Computed values

formula	symmetry	case	method	result
CaF2-type NiSi2	-	-	GGA-PBE	DOS near E_F (about ±0.2 eV) 0.287 states/eV per atom; mean Fermi velocity ⟨v_F⟩ 6.626 10⁵ m/s
alpha-Bi2Pd(010)	C2/m, #12	d_slab = 6.5 Å	r²SCAN	DOS near E_F (about ±0.2 eV) 0.478 states/eV per atom
NiAl3	R-3m	(11-20) surface, 7.2 Å film	GGA-PBEsol	DOS near E_F (about ±0.2 eV) 0.484 states/eV per atom
Ca2N	R-3m, #166	-	r²SCAN	DOS near E_F (about ±0.2 eV) 0.268 states/eV per atom; mean Fermi velocity ⟨v_F⟩ 5.123 10⁵ m/s